{"compound": "monoclinic Ca2Ag7Al3", "space_group": "P2/m", "system": "neutral Ag on the Al site (next to 7 Ag and 1 Al), 24-atom cell, from the pure elements", "method": "LDA", "remark": "doubtful: it includes the strain energy of another functional's geometry", "ΔE_f [eV]": 0.46}
{"compound": "rhombohedral PbSnSe2", "space_group": "R-3m", "system": "(11-20) surface plane, 6.4 Å film", "method": "PBEsol", "remark": "doubtful", "work function [eV]": 4.18}
{"compound": "rhombohedral HfZr3Se8", "space_group": "R-3m", "system": "neutral Li interstitial, 24-atom cell", "method": "r²SCAN+D3(BJ)", "computed max. energy gap near E_F [eV]": 0.597, "computed E_LUMO − E_HOMO [eV]": 0.000}
{"compound": "CrAg8", "space_group": "I4/mmm", "method": "r2SCAN", "a [Å]": 8.693, "c lattice constant [Å]": 4.099}
{"compound": "monoclinic Hg4SiSe6", "space_group": "Cc", "system": "neutral vacancy on the Se sublattice (site 4 of 6), 44-atom cell", "method": "LDA", "computed max. energy gap near E_F [eV]": 0.390, "computed E_LUMO − E_HOMO [eV]": 0.390}
{"compound": "orthorhombic Au6Mg5Cu3", "space_group": "Amm2", "method": "r2SCAN", "remark": "doubtful: the cell and its end members may not have kept one structure", "alloy formation enthalpy from the I4/mmm parent compounds Au3Mg4 and Au3Cu4 [meV per atom]": -4.556}
{"compound": "cubic LiGaSi", "space_group": "F-43m", "system": "(110) surface plane, 10.3 Å film", "method": "HSE06", "remark": "doubtful: it includes the strain energy of another functional's geometry", "surface formation energy [J m⁻²]": 1.08}
{"compound": "Mo2GaC", "system": "(10-10) film, about 8 Å thick, with Al for the outermost Ga", "method": "HSE06", "work function [eV]": 4.23}